Relaxed structures from a DFT study of the reaction Si-O + H2S → Si-SH + H-O of one molecule with one Si-O bond in amorphous SiO2 with one OH group to six Si (modelled as Si36O75H6)

They can include metastable forms, forms that only their symmetry keeps from distorting, and reference structures, such as a clean host or a free molecule. Many lattices were held, and may come from another functional. Learned potentials proposed many of the starting structures, and made any amorphous part.

A cell of the film with the gas or its products, at a minimum along the reaction's path (8 H, 75 O, 1 S and 36 Si atoms), relaxed in r2SCAN+rVV10:
120
Lattice="11.7475 0.0264 -0.0917 0.0264 11.8436 -0.0586 -0.0916 -0.0584 12.0127" pbc="T T T"
Si 2.788 6.51 0.094
Si 5.603 10.512 0.145
O 9.153 10.824 0.333
O 9.607 5.938 0.435
Si 9.993 7.489 0.361
O 1.955 7.859 0.442
O 0.505 10.037 0.474
Si 9.527 0.519 0.646
O 1.983 5.198 0.551
O 11.142 0.556 0.843
Si 10.011 4.408 0.758
O 4.253 6.692 0.767
O 4.966 9.287 0.969
O 5.967 11.802 1.037
Si 2.725 1.621 1.126
O 1.98 0.203 1.319
Si 0.564 11.349 1.406
O 11.418 4.391 1.537
O 1.748 2.8 1.608
O 8.851 3.731 1.667
Si 1.277 4.33 1.705
Si 4.795 7.879 1.732
O 10.464 8.064 1.787
O 8.907 1.116 2.015
O 4.078 1.626 1.997
O 6.612 2.308 2.13
Si 5.575 1.067 2.217
O 6.224 7.46 2.385
Si 8.182 2.492 2.484
O 7.4 9.753 2.72
O 3.647 8.071 2.861
O 0.368 10.933 2.954
O 1.732 5.003 3.095
H 7.889 10.449 3.218
Si 10.218 7.813 3.355
Si 7.206 8.295 3.377
O 8.639 7.576 3.633
O 5.683 0.34 3.658
O 11.037 6.498 3.793
O 8.351 2.686 4.091
Si 3.308 8.836 4.23
O 10.807 9.083 4.153
Si 0.37 10.01 4.277
O 4.177 10.18 4.312
O 1.727 9.103 4.359
O 2.262 2.913 4.584
Si 1.927 4.499 4.607
O 6.995 4.768 4.688
S 9.005 11.661 4.744
O 6.475 8.363 4.825
Si 4.839 11.564 4.797
O 4.94 2.741 4.973
H 5.281 3.647 4.963
O 9.681 4.683 5.064
Si 8.283 3.901 5.171
Si 10.944 5.649 5.164
H 7.852 0.362 5.282
O 3.546 0.649 5.251
O 3.184 5.223 5.311
H 6.684 5.498 5.254
Si 3.476 2.251 5.431
O 0.545 4.741 5.434
H 3.282 6.19 5.385
O 3.897 7.864 5.43
H 8.916 10.614 5.573
O 0.214 10.926 5.59
Si 5.447 7.93 5.976
O 5.841 11.327 6.054
O 10.783 6.713 6.367
O 5.909 6.463 6.49
O 8.123 3.52 6.755
H 0.274 3.382 6.923
O 3.065 2.563 6.977
O 5.527 8.976 7.184
Si 0.072 10.805 7.196
Si 6.189 10.443 7.37
O 11.426 2.982 7.463
O 5.049 4.181 7.452
O 7.78 10.243 7.537
O 1.18 9.726 7.634
O 10.371 10.285 7.58
O 0.356 0.387 7.909
Si 5.712 5.591 7.86
Si 10.209 6.747 7.88
Si 3.648 3.625 8.028
O 9.124 7.974 8.002
Si 8.343 4.254 8.198
O 9.576 5.289 8.179
O 2.34 7.483 8.225
Si 9.083 9.586 8.249
O 2.642 4.878 8.274
Si 0.097 1.815 8.609
O 7.104 5.248 8.553
O 5.559 11.141 8.68
O 4.71 6.417 8.81
Si 2.011 8.967 8.763
O 11.452 6.993 8.863
Si 3.09 6.274 8.959
O 3.449 9.655 8.978
O 3.166 0.389 9.31
O 8.459 3.139 9.366
O 10.61 1.673 9.539
O 1.366 2.233 9.523
O 3.9 2.903 9.451
Si 4.169 10.984 9.501
H 11.273 7.16 9.807
O 9.012 9.912 9.833
Si 2.841 1.807 10.002
O 1.228 9.038 10.176
Si 9.505 2.451 10.397
O 2.793 6.321 10.521
O 4.403 10.911 11.085
Si 8.37 9.74 11.309
O 6.786 9.974 11.293
O 8.878 1.341 11.405
O 10.121 3.603 11.353
O 11.174 7.738 11.395
O 2.993 1.772 11.59
Si 0.758 8.661 11.66
O 8.625 8.224 11.813

A cell of the film with the gas or its products, at a minimum along the reaction's path (8 H, 75 O, 1 S and 36 Si atoms), relaxed in r2SCAN+rVV10:
120
Lattice="11.7475 0.0264 -0.0917 0.0264 11.8436 -0.0586 -0.0916 -0.0584 12.0127" pbc="T T T"
Si 2.781 6.389 0.075
Si 5.556 10.385 0.087
O 9.224 10.658 0.124
O 9.707 5.73 0.182
Si 10.057 7.296 0.257
Si 9.576 0.346 0.454
O 1.945 7.725 0.455
O 0.544 9.912 0.521
O 2.037 5.064 0.593
Si 10.154 4.256 0.668
O 4.254 6.631 0.717
O 11.169 0.421 0.773
O 5.944 11.715 0.922
O 4.873 9.252 1.007
Si 2.675 1.544 1.161
O 1.975 0.113 1.417
O 8.893 3.548 1.414
Si 0.566 11.234 1.427
O 11.443 4.37 1.622
O 1.735 2.717 1.726
O 10.549 7.695 1.74
Si 4.744 7.808 1.724
O 8.847 0.883 1.787
Si 1.307 4.266 1.784
O 4.086 1.56 1.939
O 6.624 2.217 2.017
Si 5.574 0.983 2.109
Si 8.223 2.312 2.214
O 6.191 7.43 2.35
O 7.473 9.75 2.814
O 3.619 7.932 2.891
H 6.924 10.515 3.046
O 0.299 10.809 2.958
O 1.765 4.982 3.15
Si 10.193 7.573 3.31
Si 7.18 8.254 3.348
O 5.714 0.178 3.524
O 8.591 7.496 3.472
O 8.572 2.402 3.809
O 10.812 6.213 3.897
H 9.301 1.822 4.077
O 10.849 8.827 4.077
Si 3.312 8.749 4.245
O 4.151 10.117 4.212
Si 0.323 9.854 4.259
O 1.733 9.029 4.403
O 2.309 2.932 4.681
Si 1.995 4.518 4.673
Si 4.789 11.514 4.687
O 5.005 2.646 4.773
O 6.482 8.269 4.804
H 5.677 3.342 4.933
O 7.115 4.227 4.997
O 3.519 0.635 5.097
O 9.837 4.147 5.188
O 3.274 5.23 5.342
Si 10.869 5.372 5.272
Si 3.59 2.233 5.384
H 6.778 5.034 5.431
H 3.369 6.195 5.438
O 0.636 4.781 5.522
O 3.949 7.848 5.48
O 0.059 10.792 5.536
H 7.715 1.038 5.561
Si 8.424 3.607 5.798
Si 5.515 7.873 6.016
O 5.761 11.31 5.956
O 10.548 6.359 6.499
S 8.372 1.621 6.573
O 5.989 6.429 6.603
H 0.469 3.558 6.926
O 3.387 2.507 6.973
Si 0.013 10.844 7.15
O 8.333 4.394 7.229
O 5.636 8.972 7.174
Si 6.156 10.5 7.298
O 11.568 3.168 7.42
O 7.753 10.48 7.44
O 8.961 8.12 7.601
O 10.319 10.441 7.631
O 0.345 0.496 7.676
O 5.249 4.202 7.749
O 1.125 9.8 7.658
Si 10.092 6.975 7.905
Si 3.798 3.577 8.094
Si 5.753 5.71 8.061
Si 8.988 9.676 8.096
O 2.726 4.806 8.223
O 2.181 7.415 8.227
Si 0.078 1.876 8.465
O 11.319 7.706 8.648
O 5.474 11.173 8.595
Si 1.942 8.939 8.725
Si 8.381 4.774 8.777
O 4.601 6.555 8.801
O 3.421 9.588 8.821
Si 3.016 6.237 8.929
O 7.018 5.62 9.047
O 9.592 5.833 8.956
O 10.465 1.751 9.226
O 3.063 0.303 9.334
Si 4.103 10.909 9.419
O 1.279 2.162 9.511
O 3.841 2.817 9.518
H 11.262 7.603 9.619
O 8.5 3.476 9.741
O 8.853 9.696 9.706
Si 2.744 1.731 10.011
O 1.339 9.037 10.227
Si 9.596 2.45 10.368
O 2.698 6.183 10.497
O 4.383 10.745 10.992
O 8.976 1.227 11.241
Si 8.342 9.534 11.221
O 11.216 7.677 11.307
O 6.758 9.757 11.33
O 10.503 3.326 11.391
O 2.834 1.682 11.605
Si 0.801 8.574 11.661
O 8.668 8.053 11.786

A cell of the film after the reaction (8 H, 75 O, 1 S and 36 Si atoms), relaxed in r2SCAN+rVV10:
120
Lattice="11.7475 0.0264 -0.0917 0.0264 11.8436 -0.0586 -0.0916 -0.0584 12.0127" pbc="T T T"
O 9.786 5.707 0.074
Si 2.755 6.389 0.097
Si 5.547 10.369 0.133
O 9.272 10.618 0.146
Si 10.079 7.279 0.225
Si 9.602 0.315 0.465
O 1.945 7.744 0.463
O 0.566 9.941 0.516
Si 10.186 4.224 0.567
O 1.959 5.084 0.596
O 11.178 0.422 0.848
O 4.218 6.603 0.767
O 4.853 9.227 1.038
O 5.91 11.712 0.956
Si 2.684 1.554 1.187
O 8.864 3.503 1.176
O 1.993 0.122 1.461
Si 0.59 11.233 1.465
O 11.393 4.31 1.633
O 8.787 0.871 1.731
O 1.738 2.728 1.74
O 10.55 7.632 1.723
Si 1.267 4.262 1.794
Si 4.722 7.787 1.762
O 4.094 1.591 1.964
Si 5.572 0.985 2.147
O 6.629 2.212 2.068
Si 8.235 2.338 2.122
O 6.171 7.404 2.378
O 7.44 9.73 2.799
O 3.61 7.919 2.941
O 0.347 10.761 2.981
H 6.961 10.517 3.105
O 1.713 4.995 3.154
Si 10.183 7.539 3.292
Si 7.17 8.24 3.356
O 8.582 7.479 3.452
O 5.699 0.177 3.558
O 8.739 2.657 3.626
H 9.614 3.067 3.716
O 10.783 6.176 3.892
O 10.85 8.786 4.055
O 4.111 10.132 4.231
Si 3.31 8.745 4.29
Si 0.322 9.809 4.28
O 1.725 8.981 4.466
O 2.293 2.966 4.7
Si 1.99 4.554 4.677
Si 4.767 11.522 4.713
O 4.984 2.704 4.773
O 6.501 8.263 4.827
H 5.678 3.369 4.962
O 3.509 0.667 5.101
O 7.14 4.26 5.063
O 9.853 4.154 5.253
O 3.284 5.265 5.315
Si 10.874 5.397 5.3
Si 3.582 2.263 5.389
H 3.376 6.226 5.448
H 6.815 5.07 5.496
O 3.974 7.867 5.529
O 0.023 10.741 5.549
O 0.652 4.848 5.552
Si 8.43 3.572 5.836
O 5.702 11.29 6.001
S 8.396 1.48 6.077
Si 5.543 7.873 6.051
O 10.509 6.4 6.493
O 6.006 6.421 6.633
H 0.581 3.577 6.939
O 3.375 2.517 6.983
O 5.696 8.956 7.22
Si 0.011 10.832 7.157
O 8.321 4.192 7.328
Si 6.168 10.503 7.325
H 8.256 1.553 7.412
O 11.657 3.184 7.401
O 7.769 10.525 7.453
O 0.359 0.492 7.644
O 8.941 8.137 7.636
O 1.136 9.8 7.664
O 10.331 10.445 7.685
O 5.243 4.192 7.778
Si 10.072 6.988 7.92
Si 3.784 3.578 8.111
Si 5.754 5.699 8.087
Si 8.981 9.696 8.123
O 2.722 4.815 8.235
O 2.191 7.418 8.245
Si 0.095 1.872 8.43
O 5.505 11.167 8.64
O 11.313 7.697 8.653
Si 1.964 8.949 8.727
Si 8.383 4.728 8.827
O 4.609 6.548 8.829
O 3.446 9.592 8.81
O 9.584 5.808 8.931
Si 3.019 6.239 8.952
O 10.43 1.777 9.116
O 7.027 5.592 9.06
O 3.084 0.294 9.362
Si 4.124 10.9 9.445
O 1.254 2.108 9.537
O 3.811 2.818 9.535
H 11.269 7.612 9.627
O 8.821 9.71 9.73
O 8.511 3.473 9.846
Si 2.732 1.715 10.033
O 1.364 9.056 10.227
Si 9.652 2.422 10.352
O 2.7 6.179 10.519
O 4.386 10.707 11.016
O 9.077 1.167 11.202
O 10.626 3.288 11.325
O 11.228 7.715 11.294
Si 8.346 9.52 11.252
O 6.768 9.75 11.401
O 2.829 1.677 11.627
Si 0.817 8.602 11.66
O 8.673 8.023 11.776

A cell of the film with the gas or its products, at a minimum along the reaction's path (8 H, 75 O, 1 S and 36 Si atoms), relaxed in r2SCAN+rVV10:
120
Lattice="12.1212 -0.1404 -0.359 -0.1419 11.7578 -0.3131 -0.3611 -0.3112 11.8695" pbc="T T T"
H 10.613 6.402 -0.467
O 9.226 9.699 -0.25
O 7.901 0.92 -0.189
H 11.081 4.544 -0.183
O 0.355 0.121 0.039
Si 7.517 4.418 0.08
Si 1.881 0.636 0.174
O 10.42 1.537 0.187
O 7.837 5.948 0.472
O 8.614 3.364 0.614
Si 8.917 1.776 0.728
O 1.746 2.16 0.68
Si 2.138 3.717 0.678
O 6.088 3.989 0.67
O 2.483 11.405 0.916
O 3.473 7.401 1.103
O 3.601 3.793 1.308
Si 9.672 9.333 1.258
O 11.287 9.324 1.319
O 1.142 4.649 1.557
O 9.251 7.82 1.635
Si 7.936 6.896 1.787
Si 5.049 4.136 1.869
O 6.699 7.957 1.89
O 0.328 7.112 2.212
O 8.831 1.274 2.255
O 9.03 10.409 2.266
O 5.015 5.649 2.417
Si 2.041 10.973 2.427
Si 3.897 6.815 2.552
O 1.577 9.422 2.57
Si 1.078 5.772 2.729
Si 0.151 8.656 2.669
O 5.682 10.249 2.902
O 5.519 3.089 2.981
O 8.051 5.877 3.036
O 0.944 0.176 3.111
O 2.565 6.196 3.233
Si 6.023 8.693 3.167
Si 9.218 0.102 3.314
O 3.256 11.174 3.446
O 4.604 7.947 3.464
O 11.613 8.562 3.791
O 10.72 0.319 3.878
Si 4.774 11.111 3.947
O 0.267 2.533 4.035
O 0.24 5.164 3.962
H 7.891 6.127 3.953
O 3.306 2.366 4.163
Si 0.13 0.94 4.259
O 5.545 0.852 4.268
Si 4.925 2.355 4.273
O 7.061 8.616 4.402
H 7.351 0.547 4.477
O 8.222 0.124 4.576
Si 0.106 3.879 4.914
H 2.807 2.286 4.987
O 10.757 3.681 5.244
Si 11.091 8.709 5.305
O 9.494 9.039 5.383
O 4.772 10.477 5.43
O 5.458 3.113 5.581
O 0.799 0.581 5.696
Si 7.961 8.636 5.729
H 5.597 10.357 5.924
O 1.257 3.967 6.054
O 11.384 7.333 6.101
O 7.906 7.105 6.262
O -0.176 10.014 6.372
Si 0.347 11.489 6.724
Si 10.323 4.013 6.766
O 8.871 4.717 6.82
O 7.258 9.628 6.834
Si 4.835 3.625 6.971
O 4.712 5.234 7.038
O 3.348 2.943 7.134
O 11.458 5.031 7.349
O 11.437 0.31 7.533
Si 1.878 3.557 7.488
H 5.432 5.719 7.477
Si 8.421 6.149 7.46
Si 11.276 6.622 7.552
O 1.705 11.482 7.609
O 10.35 2.693 7.687
O 5.839 3.082 8.118
O 9.756 6.82 8.111
Si 11.548 1.761 8.238
O 0.882 2.505 8.214
O 7.183 5.989 8.477
Si 7.144 9.772 8.46
O 2.148 4.745 8.552
O 0.243 7.334 8.937
O 6.991 11.334 8.921
O 5.83 9.004 9.045
O 3.516 10.198 8.969
O 8.487 9.092 9.057
Si 2.071 10.893 9.066
H 7.228 5.332 9.201
O 0.91 9.828 9.408
Si 5.611 3.103 9.709
O 11.385 1.581 9.833
O 9.856 11.093 9.855
O 4.203 3.828 10.017
Si 2.823 4.684 10.02
Si 4.645 9.628 9.978
Si 0.323 8.487 10.069
O 5.616 1.579 10.231
O 10.925 8.643 10.184
Si 9.572 9.532 10.172
O 6.88 3.95 10.339
O 3.142 6.182 10.503
O 2.234 0.241 10.581
Si 6.441 0.235 10.571
S 10.398 5 10.634
O 5.284 10.862 10.829
Si 10.877 0.471 10.897
O 1.789 3.965 11.034
O 3.969 8.582 10.993
O 1.347 8.005 11.234
Si 2.879 7.472 11.429

A cell of the film with the gas or its products, at a minimum along the reaction's path (8 H, 75 O, 1 S and 36 Si atoms), relaxed in r2SCAN+rVV10:
120
Lattice="12.1212 -0.1404 -0.359 -0.1419 11.7578 -0.3131 -0.3611 -0.3112 11.8695" pbc="T T T"
Si 7.831 4.242 -0.228
O 6.897 7.459 -0.125
O 9.741 10.361 -0.084
O 7.763 0.682 -0.015
O 0.385 0.358 0.092
Si 1.979 0.556 0.24
O 6.457 4.643 0.513
Si 8.964 1.564 0.602
H 9.848 5.597 0.602
O 8.449 3.082 0.681
Si 2.476 3.595 0.67
O 2.235 2.018 0.882
O 2.364 11.159 0.944
O 4.014 3.939 0.988
O 3.553 7.394 1.232
O 9.09 8.198 1.2
Si 7.6 7.604 1.331
Si 9.911 9.56 1.312
O 11.466 9.18 1.444
O 1.517 4.579 1.527
Si 5.385 4.382 1.673
O 9.328 1.136 2.095
O 6.595 8.623 2.073
O 0.562 7.021 2.216
O 7.891 6.292 2.257
O 5.181 5.764 2.497
Si 1.96 10.95 2.503
O 9.388 10.426 2.561
Si 1.293 5.661 2.709
Si 3.992 6.853 2.691
O 5.876 3.286 2.759
H 7.149 5.972 2.786
Si 0.299 8.507 2.802
O 1.666 9.391 2.864
O 0.796 0.132 3.073
Si 9.432 0.2 3.405
O 2.711 6.123 3.363
Si 5.943 8.915 3.505
O 5.526 10.453 3.539
O 3.125 11.499 3.456
O 3.478 2.935 3.665
O 4.605 7.993 3.654
O 0.315 4.974 3.783
O 11.698 8.27 3.887
Si 5.044 2.72 4.032
H 7.333 0.641 4.181
O 10.796 0.558 4.197
O 5.446 1.164 4.216
H 2.744 2.594 4.196
Si 4.539 11.522 4.205
O 8.234 0.406 4.448
Si 0.266 0.85 4.419
O 0.682 2.422 4.413
O 7.024 8.664 4.659
Si 0.255 3.899 4.963
O 10.877 3.7 5.216
O 5.475 3.473 5.392
Si 11.159 8.42 5.395
O 9.57 8.756 5.443
O 1.012 0.108 5.644
O 4.251 11.291 5.774
Si 8.032 8.472 5.879
O 1.326 4.353 6.084
O 11.441 7.032 6.178
O 7.837 6.93 6.333
H 4.938 11.404 6.44
O -0.109 9.699 6.513
Si 10.342 3.867 6.737
Si 0.433 11.195 6.731
O 8.883 4.554 6.795
O 3.363 2.987 6.921
Si 4.862 3.636 6.876
O 7.585 9.436 7.108
O 11.492 0.164 7.318
O 4.775 5.194 7.282
Si 1.932 3.605 7.382
O 10.332 2.457 7.5
O 11.401 4.81 7.549
Si 8.419 5.961 7.469
H 5.553 5.625 7.678
Si 11.26 6.415 7.664
O 1.692 11.272 7.736
O 0.894 2.44 7.826
O 5.778 2.783 7.932
Si 11.632 1.625 7.979
O 9.721 6.679 8.139
O 7.225 5.718 8.54
O 2.199 4.622 8.605
Si 7.27 9.566 8.681
O 3.597 10.038 8.955
H 7.238 4.891 9.066
O 0.196 7.149 9.063
O 5.9 8.787 9.112
O 7.055 11.139 9.065
Si 2.138 10.69 9.165
Si 5.617 2.786 9.542
O 8.509 8.949 9.532
O 10.22 10.949 9.533
O 11.631 1.503 9.582
O 1.037 9.593 9.594
O 4.3 3.623 9.923
Si 2.912 4.456 10.042
Si 4.668 9.397 9.993
O 6.974 3.506 10.13
O 5.563 1.301 10.168
Si 0.366 8.274 10.213
Si 9.791 9.579 10.285
O 11.003 8.512 10.374
Si 10.987 0.468 10.636
Si 6.399 0.005 10.661
O 2.329 0.061 10.656
O 3.202 5.887 10.715
O 3.896 8.366 10.929
O 5.254 10.618 10.897
O 1.886 3.618 10.974
H 7.094 6.921 10.989
S 9.046 5.269 11.2
O 1.351 7.685 11.351
O 9.88 1.238 11.499
Si 2.912 7.249 11.526

A cell of the film after the reaction (8 H, 75 O, 1 S and 36 Si atoms), relaxed in r2SCAN+rVV10:
120
Lattice="12.1212 -0.1404 -0.359 -0.1419 11.7578 -0.3131 -0.3611 -0.3112 11.8695" pbc="T T T"
H 6.498 7.452 -0.376
H 10.327 4.422 -0.267
O 10.316 1.542 -0.165
Si 7.814 4.295 -0.24
O 7.847 0.56 -0.15
O 7.382 7.178 -0.094
O 9.596 10.19 -0.026
O 0.43 0.329 0.121
Si 2.022 0.559 0.255
O 6.464 4.714 0.549
Si 8.9 1.517 0.604
O 8.306 2.997 0.554
Si 2.474 3.63 0.687
O 2.255 2.044 0.848
O 4.016 3.98 0.982
O 2.447 11.21 0.992
O 3.519 7.367 1.223
Si 9.928 9.508 1.4
Si 7.768 7.437 1.476
O 9.239 8.074 1.52
O 11.518 9.265 1.45
O 1.513 4.574 1.587
Si 5.385 4.405 1.688
O 6.631 8.48 1.975
O 9.086 1.127 2.141
O 0.591 7.063 2.18
O 5.158 5.771 2.533
O 7.919 6.179 2.489
Si 2.02 10.976 2.546
O 9.408 10.437 2.604
Si 1.28 5.701 2.729
Si 3.977 6.871 2.697
O 5.872 3.289 2.752
Si 0.334 8.542 2.789
O 1.71 9.412 2.868
H 7.132 5.91 2.979
O 0.862 0.166 3.107
O 5.575 10.468 3.242
Si 9.391 0.207 3.43
O 2.697 6.164 3.392
Si 5.978 8.924 3.374
O 3.171 11.475 3.549
O 3.48 2.859 3.623
O 4.618 8.047 3.599
O 0.286 5.062 3.82
O 11.727 8.278 3.868
Si 5.044 2.697 4.016
O 10.792 0.642 4.113
Si 4.668 11.467 4.12
O 5.509 1.155 4.199
H 2.741 2.603 4.192
H 7.38 0.713 4.314
O 0.667 2.498 4.348
Si 0.265 0.923 4.398
O 8.249 0.349 4.55
O 7.049 8.755 4.556
Si 0.222 3.944 4.962
O 10.852 3.701 5.226
O 5.425 3.463 5.38
Si 11.178 8.461 5.369
O 9.586 8.79 5.4
O 0.969 0.251 5.685
O 4.606 11.075 5.686
Si 8.037 8.484 5.783
O 1.286 4.351 6.105
O 7.854 6.923 6.174
O 11.477 7.097 6.188
H 5.401 11.146 6.228
O -0.103 9.773 6.448
Si 10.315 3.883 6.746
Si 0.43 11.258 6.741
O 8.852 4.561 6.783
O 3.319 2.991 6.93
Si 4.815 3.65 6.863
O 7.546 9.399 7.034
O 4.718 5.211 7.249
O 11.495 0.171 7.414
Si 1.894 3.614 7.405
Si 8.381 6 7.383
O 10.319 2.481 7.532
O 11.365 4.849 7.541
H 5.514 5.646 7.613
Si 11.228 6.455 7.653
O 1.728 11.296 7.708
O 0.869 2.461 7.907
O 5.746 2.826 7.923
Si 11.602 1.647 8.052
O 9.674 6.734 8.061
O 7.143 5.833 8.407
O 2.163 4.653 8.608
Si 7.247 9.563 8.606
O 6.99 11.146 8.926
O 3.453 9.852 9.008
H 7.197 5.135 9.091
O 0.142 7.155 9.1
O 5.879 8.795 9.073
Si 2.074 10.674 9.151
Si 5.604 2.862 9.531
O 8.49 8.986 9.464
O 0.854 9.68 9.51
O 11.562 1.526 9.661
O 10.148 10.975 9.675
O 4.242 3.625 9.925
Si 2.876 4.489 10.041
Si 4.658 9.384 9.973
O 6.902 3.674 10.108
O 5.632 1.38 10.166
Si 0.318 8.329 10.196
Si 9.722 9.554 10.332
O 10.964 8.515 10.414
Si 6.406 0.02 10.559
O 2.341 0.023 10.658
Si 10.988 0.469 10.739
O 3.189 5.934 10.679
O 5.205 10.677 10.787
O 1.843 3.697 11.005
O 4.111 8.297 11.027
O 1.434 7.851 11.275
S 9.18 5.18 11.367
Si 2.939 7.287 11.517

A cell of the film with the gas or its products, at a minimum along the reaction's path (8 H, 75 O, 1 S and 36 Si atoms), relaxed in r2SCAN+rVV10:
120
Lattice="11.6697 0.0801 -0.1627 0.0801 11.7104 -0.3259 -0.1618 -0.3244 12.2447" pbc="T T T"
O 9.494 11.604 -0.334
O 7.89 6.814 -0.096
O 1.869 2.741 0.185
Si 1.915 4.348 0.162
O 1.466 8.582 0.217
O 0.104 0.844 0.439
Si 1.665 1.161 0.351
Si 5.356 2.497 0.477
O 9.627 2.466 0.523
O 6.958 2.567 0.644
O 4.861 0.97 0.782
Si 10.273 0.986 0.832
O 4.635 3.491 1.512
Si 8.245 6.983 1.466
O 2.322 4.85 1.641
O 2.404 0.616 1.688
O 9.676 6.245 1.746
Si 1.244 8.572 1.826
O 4.368 10.495 1.841
Si 3.971 0.346 2.009
O 8.428 8.508 2.03
O 0.513 7.163 2.186
O 0.299 9.831 2.191
O 7.031 6.295 2.308
O 10.251 0.754 2.424
Si 3.665 4.42 2.422
O 2.653 8.646 2.623
O 4.463 5.738 2.807
Si 10.878 6.679 2.771
O 5.284 8.226 2.791
Si 4.099 9.303 2.909
H 0.44 10.399 2.962
Si 5.691 6.702 3.125
O 4.339 1.107 3.363
Si 8.991 8.772 3.546
O 11.255 5.376 3.628
O 3.225 3.54 3.693
O 10.312 7.853 3.744
Si 10.679 1.24 3.9
O 11.014 2.817 3.894
O 9.284 10.306 3.904
Si 3.808 2.214 4.399
O 4.146 9.913 4.415
O 0.367 0.34 4.498
Si 10.698 4.23 4.602
O 7.899 8.28 4.614
O 5.961 6.542 4.716
O 9.102 4.376 4.937
O 7.048 -0.081 4.988
O 9.503 0.99 4.981
Si 8.681 11.38 4.974
O 5.121 2.587 5.235
O 2.612 1.606 5.278
H 6.329 -0.08 5.635
Si 7.046 7.36 5.596
Si 1.436 0.599 5.707
O 2.174 10.893 5.826
Si 3.714 10.364 5.897
O 11.469 4.353 6.023
Si 8.314 4.715 6.326
O 7.951 6.285 6.379
O 7.017 3.803 6.539
O 8.91 10.917 6.518
Si 5.491 3.307 6.618
O 6.342 8.347 6.636
O 4.583 -0.1 6.717
O 4.451 4.536 6.8
O 0.665 1.312 6.913
O 3.897 9.166 6.969
O 9.332 4.483 7.573
Si 10.956 4.527 7.551
Si 5.116 8.347 7.678
O 11.17 10.27 7.7
O 5.338 2.197 7.79
Si 9.841 11.193 7.808
O 4.661 6.857 8.032
O 1.094 8.058 7.973
Si 4.779 0.729 8.124
O 10.166 1.055 8.145
Si 3.957 5.419 8.061
O 2.36 5.668 8.055
O 11.445 5.913 8.182
Si -0.038 1.643 8.32
O 11.52 3.303 8.424
Si 1.174 6.582 8.655
Si 0.658 9.438 8.707
O 1.964 10.386 8.816
O 3.379 0.813 8.938
O 5.868 -0.067 9.007
O 5.673 9.04 9.014
H 8.147 5.667 9.139
O 9.116 10.883 9.21
O 4.397 4.511 9.312
O 0.836 1.06 9.527
O 7.31 5.753 9.616
Si 2.151 0.142 9.751
Si 5.814 10.442 9.776
O 0.124 9.12 10.212
O 1.323 6.81 10.253
O 4.467 10.584 10.639
Si 8.435 11.433 10.563
O 8.03 1.325 10.748
O 7.096 10.551 10.752
Si 4.415 4.18 10.87
O 4.743 2.604 11.213
Si 7.22 5.304 11.162
Si 0.429 7.834 11.165
H 4.469 11.261 11.338
O 2.232 0.112 11.36
O 8.132 3.963 11.396
O 2.936 4.516 11.423
O 10.679 7.263 11.428
O 5.667 4.986 11.534
H 5.506 7.851 11.65
H 3.811 8.773 11.553
H 10.767 6.375 11.808
S 4.212 7.51 11.761
Si 8.098 2.443 11.933
H 11.234 4.031 11.882
O 0.288 4.591 11.985

A cell of the film with the gas or its products, at a minimum along the reaction's path (8 H, 75 O, 1 S and 36 Si atoms), relaxed in r2SCAN+rVV10:
120
Lattice="11.6697 0.0801 -0.1627 0.0801 11.7104 -0.3259 -0.1618 -0.3244 12.2447" pbc="T T T"
O 9.475 11.567 -0.389
H 11.142 6.52 -0.268
S 4.43 6.589 -0.197
O 7.981 6.795 -0.094
O 1.628 8.495 0.149
O 0.174 0.579 0.332
Si 1.7 1.069 0.368
Si 1.54 4.224 0.364
O 9.787 2.379 0.539
H 10.954 4.195 0.471
O 1.708 2.646 0.62
Si 5.486 2.798 0.647
O 7.108 2.841 0.657
O 0.023 4.744 0.652
Si 10.359 0.854 0.775
O 4.953 1.267 0.871
O 2.532 4.94 1.422
O 2.537 0.339 1.533
Si 8.245 6.976 1.486
O 9.689 6.289 1.82
Si 1.367 8.61 1.754
O 4.904 3.673 1.861
O 4.677 10.651 1.925
Si 4.093 0.446 1.997
O 0.365 9.853 2.019
O 8.384 8.503 2.065
O 0.63 7.225 2.215
O 6.99 6.286 2.28
O 10.369 0.647 2.373
Si 3.685 4.551 2.469
O 2.774 8.843 2.527
O 5.359 8.297 2.73
H 0.512 10.475 2.744
Si 10.952 6.758 2.756
Si 4.236 9.433 2.901
O 4.34 5.907 2.988
Si 5.684 6.767 3.125
O 4.119 1.216 3.402
Si 9.011 8.808 3.545
O 11.318 5.461 3.64
O 10.968 2.861 3.7
O 3.04 3.657 3.66
O 10.392 7.971 3.689
Si 10.724 1.265 3.82
O 9.23 10.365 3.853
Si 3.66 2.369 4.418
O 4.247 9.94 4.45
O 0.431 0.44 4.479
Si 10.709 4.247 4.489
O 5.998 6.643 4.708
O 8.013 8.295 4.696
O 9.118 4.432 4.843
O 9.547 1.037 4.909
Si 8.679 11.463 4.92
O 7.055 0.101 4.965
O 4.99 2.774 5.22
O 2.538 1.788 5.42
H 6.348 0.017 5.62
Si 7.086 7.394 5.626
Si 1.435 0.66 5.748
O 2.248 10.968 5.794
O 11.489 4.228 5.912
Si 3.774 10.412 5.913
Si 8.323 4.701 6.242
O 7.922 6.252 6.39
O 7.062 3.734 6.457
O 8.881 10.979 6.463
Si 5.497 3.378 6.613
O 6.377 8.358 6.685
O 4.644 -0.067 6.779
O 4.624 4.704 6.916
O 0.564 1.191 6.982
O 3.931 9.218 7.003
Si 10.995 4.52 7.422
O 9.37 4.469 7.468
Si 5.169 8.442 7.742
O 5.292 2.267 7.783
O 2.397 5.864 7.827
O 11.038 10.342 7.837
Si 9.701 11.26 7.824
O 1.027 8.186 7.945
O 11.484 5.945 7.962
Si 3.963 5.559 8.109
Si 4.648 0.838 8.154
O 10.013 1.131 8.166
Si 11.501 1.748 8.169
O 4.707 6.982 8.237
O 11.522 3.338 8.364
Si 1.167 6.667 8.485
O 3.131 0.97 8.73
Si 0.561 9.501 8.773
H 8.862 5.574 8.913
O 1.844 10.486 8.891
O 5.766 9.213 9.014
O 8.868 10.946 9.164
O 5.502 0.122 9.313
O 4.092 4.661 9.438
O 0.62 1.103 9.61
Si 2.009 0.301 9.679
O 8.72 6.072 9.734
Si 5.637 10.514 9.953
O 1.345 6.75 10.114
O 0.094 9.028 10.259
O 6.452 4.921 10.457
H 1.724 5.1 10.73
O 8.051 1.411 10.801
Si 4.904 4.642 10.832
O 4.334 10.242 10.847
Si 8.246 -0.213 10.909
Si 7.925 5.389 10.943
O 6.946 10.723 10.877
O 1.837 4.203 11.097
H 3.756 10.962 11.144
Si 0.511 7.736 11.159
O 2.368 0.375 11.258
O 4.77 3.16 11.518
O 8.636 4.007 11.464
H 5.183 7.069 11.474
O 10.87 7.064 11.544
Si 8.282 2.519 11.972
